First-principles data

| compound | symmetry | functional | ε_1 at 633 nm | imaginary permittivity ε″ at 633 nm |
|---|---|---|---|---|
| hexagonal ScAuZn₄ | P6/mmm | r2SCAN meta-GGA | -7.1 | 17 |